Simulation summary

According to PBEsol, tetragonal Ta₂SiP (space group #99) has an energy of formation of -0.55 eV per atom.